Calculated properties

DFT-r2SCAN run on LiPd2Au5 in I4/mmm, tetragonal finished: 400–700 nm absorption cross section per volume of a sphere in water in the small-particle limit = 24 μm²/μm³, 700–1350 nm absorption cross section per volume of a sphere in water in the small-particle limit = 4.8 μm²/μm³
DFT-r2SCAN run on SmNiSi2 in Cmcm finished: 400–700 nm absorption cross section per volume of a sphere in water in the small-particle limit = 15 μm²/μm³, 700–1350 nm absorption cross section per volume of a sphere in water in the small-particle limit = 7.1 μm²/μm³
DFT-r2SCAN run on Fe2RhCu in Cmmm, orthorhombic finished: 400–700 nm absorption cross section per volume of a sphere in water in the small-particle limit = 13 μm²/μm³, 700–1350 nm absorption cross section per volume of a sphere in water in the small-particle limit = 4.5 μm²/μm³
DFT-r2SCAN run on TiPd8Zn2 in C2/m finished: 400–700 nm absorption cross section per volume of a sphere in water in the small-particle limit = 12 μm²/μm³, 700–1350 nm absorption cross section per volume of a sphere in water in the small-particle limit = 3.3 μm²/μm³
DFT-r2SCAN run on SrPd2Ag3 in P6/mmm finished: 400–700 nm absorption cross section per volume of a sphere in water in the small-particle limit = 27 μm²/μm³, 700–1350 nm absorption cross section per volume of a sphere in water in the small-particle limit = 7.2 μm²/μm³
DFT-r2SCAN run on PtCu6Au5 in Immm finished: 400–700 nm absorption cross section per volume of a sphere in water in the small-particle limit = 24 μm²/μm³, 700–1350 nm absorption cross section per volume of a sphere in water in the small-particle limit = 3.3 μm²/μm³
DFT-r2SCAN run on Ti2TaZn in P4/mmm, tetragonal finished: 400–700 nm absorption cross section per volume of a sphere in water in the small-particle limit = 13 μm²/μm³, 700–1350 nm absorption cross section per volume of a sphere in water in the small-particle limit = 5.3 μm²/μm³
r2SCAN+U run on cubic double perovskite Sr2CrReO6 finished: 400–700 nm absorption cross section per volume of a sphere in water in the small-particle limit = 2.8 μm²/μm³, 700–1350 nm absorption cross section per volume of a sphere in water in the small-particle limit = 2.6 μm²/μm³
DFT-r2SCAN run on La3AcH8 in Pm-3m, cubic finished: 400–700 nm absorption cross section per volume of a sphere in water in the small-particle limit = 24 μm²/μm³, 700–1350 nm absorption cross section per volume of a sphere in water in the small-particle limit = 20 μm²/μm³
DFT-r2SCAN run on TiGaAl2 in I4/mmm, tetragonal finished: 400–700 nm absorption cross section per volume of a sphere in water in the small-particle limit = 8.5 μm²/μm³, 700–1350 nm absorption cross section per volume of a sphere in water in the small-particle limit = 4.7 μm²/μm³
DFT-r2SCAN run on LaCoRuGa2 in I-4m2, tetragonal finished: 400–700 nm absorption cross section per volume of a sphere in water in the small-particle limit = 17 μm²/μm³, 700–1350 nm absorption cross section per volume of a sphere in water in the small-particle limit = 5.0 μm²/μm³
DFT-r2SCAN run on Pd8ZnAl2 in C2/m, monoclinic finished: 400–700 nm absorption cross section per volume of a sphere in water in the small-particle limit = 20 μm²/μm³, 700–1350 nm absorption cross section per volume of a sphere in water in the small-particle limit = 5.0 μm²/μm³
DFT-r2SCAN run on SrPtZn2Al in Imm2, orthorhombic finished: 400–700 nm absorption cross section per volume of a sphere in water in the small-particle limit = 24 μm²/μm³, 700–1350 nm absorption cross section per volume of a sphere in water in the small-particle limit = 3.6 μm²/μm³
DFT-r2SCAN run on BaYCu10 in Pmmm, orthorhombic finished: 400–700 nm absorption cross section per volume of a sphere in water in the small-particle limit = 27 μm²/μm³, 700–1350 nm absorption cross section per volume of a sphere in water in the small-particle limit = 4.1 μm²/μm³
DFT-r2SCAN run on Sr2ScPd4Sn3 in P-4m2, tetragonal finished: 400–700 nm absorption cross section per volume of a sphere in water in the small-particle limit = 27 μm²/μm³, 700–1350 nm absorption cross section per volume of a sphere in water in the small-particle limit = 7.6 μm²/μm³
DFT-r2SCAN run on Y2ThRu3 in P-3m1 finished: 400–700 nm absorption cross section per volume of a sphere in water in the small-particle limit = 14 μm²/μm³, 700–1350 nm absorption cross section per volume of a sphere in water in the small-particle limit = 6.8 μm²/μm³
DFT-r2SCAN run on La6CoSn2 in Fm-3m finished: 400–700 nm absorption cross section per volume of a sphere in water in the small-particle limit = 14 μm²/μm³, 700–1350 nm absorption cross section per volume of a sphere in water in the small-particle limit = 6.1 μm²/μm³
r2SCAN+rVV10 run on La3RuI3 in P2_1/m, monoclinic finished: 400–700 nm absorption cross section per volume of a sphere in water in the small-particle limit = 10 μm²/μm³, 700–1350 nm absorption cross section per volume of a sphere in water in the small-particle limit = 8.1 μm²/μm³
DFT-r2SCAN run on Y3PdZn3Ge2 in P-62m, hexagonal finished: 400–700 nm absorption cross section per volume of a sphere in water in the small-particle limit = 12 μm²/μm³, 700–1350 nm absorption cross section per volume of a sphere in water in the small-particle limit = 5.3 μm²/μm³
DFT-r2SCAN run on Ca3LaPt4 in P4/mmm, tetragonal finished: 400–700 nm absorption cross section per volume of a sphere in water in the small-particle limit = 24 μm²/μm³, 700–1350 nm absorption cross section per volume of a sphere in water in the small-particle limit = 4.9 μm²/μm³
r2SCAN+rVV10 run on telluronevskite (Bi3TeSe2) finished: 400–700 nm absorption cross section per volume of a sphere in water in the small-particle limit = 6.4 μm²/μm³, 700–1350 nm absorption cross section per volume of a sphere in water in the small-particle limit = 2.4 μm²/μm³
DFT-r2SCAN run on Sc3AuC in I4/mcm, tetragonal finished: 400–700 nm absorption cross section per volume of a sphere in water in the small-particle limit = 14 μm²/μm³, 700–1350 nm absorption cross section per volume of a sphere in water in the small-particle limit = 8.0 μm²/μm³
DFT-r2SCAN run on Ti4N3 in Cmmm, orthorhombic finished: 400–700 nm absorption cross section per volume of a sphere in water in the small-particle limit = 19 μm²/μm³, 700–1350 nm absorption cross section per volume of a sphere in water in the small-particle limit = 4.5 μm²/μm³
DFT-r2SCAN run on La2Pt2Ga in Cmmm, orthorhombic finished: 400–700 nm absorption cross section per volume of a sphere in water in the small-particle limit = 18 μm²/μm³, 700–1350 nm absorption cross section per volume of a sphere in water in the small-particle limit = 6.0 μm²/μm³
DFT-r2SCAN run on Sr2NiRhSn4 in Amm2, orthorhombic finished: 400–700 nm absorption cross section per volume of a sphere in water in the small-particle limit = 17 μm²/μm³, 700–1350 nm absorption cross section per volume of a sphere in water in the small-particle limit = 9.0 μm²/μm³
DFT-r2SCAN run on Zn2Ga2Bi in I4/mmm finished: 400–700 nm absorption cross section per volume of a sphere in water in the small-particle limit = 4.5 μm²/μm³, 700–1350 nm absorption cross section per volume of a sphere in water in the small-particle limit = 1.5 μm²/μm³
DFT-r2SCAN run on Hf3Pt4Si4 in Immm finished: 400–700 nm absorption cross section per volume of a sphere in water in the small-particle limit = 12 μm²/μm³, 700–1350 nm absorption cross section per volume of a sphere in water in the small-particle limit = 4.5 μm²/μm³
DFT-r2SCAN run on Sc3Cu8Zn in R3m, rhombohedral finished: 400–700 nm absorption cross section per volume of a sphere in water in the small-particle limit = 19 μm²/μm³, 700–1350 nm absorption cross section per volume of a sphere in water in the small-particle limit = 5.5 μm²/μm³
DFT-r2SCAN run on MgRh3B in P6_3/mmc, hexagonal finished: 400–700 nm absorption cross section per volume of a sphere in water in the small-particle limit = 15 μm²/μm³, 700–1350 nm absorption cross section per volume of a sphere in water in the small-particle limit = 4.8 μm²/μm³
DFT-r2SCAN run on Y3AuZn8 in R3m, rhombohedral finished: 400–700 nm absorption cross section per volume of a sphere in water in the small-particle limit = 16 μm²/μm³, 700–1350 nm absorption cross section per volume of a sphere in water in the small-particle limit = 4.0 μm²/μm³
DFT-r2SCAN run on La2IrGa7 in P-4m2 finished: 400–700 nm absorption cross section per volume of a sphere in water in the small-particle limit = 13 μm²/μm³, 700–1350 nm absorption cross section per volume of a sphere in water in the small-particle limit = 3.8 μm²/μm³
DFT-r2SCAN run on V3Mn3Si2 in R32, rhombohedral finished: 400–700 nm absorption cross section per volume of a sphere in water in the small-particle limit = 9.6 μm²/μm³, 700–1350 nm absorption cross section per volume of a sphere in water in the small-particle limit = 3.6 μm²/μm³